Simulation summary

rVV10+SOC predicts that Sn3VS5Se3 (No. 6) has a net magnetic moment μ of 0.0 μB per atom.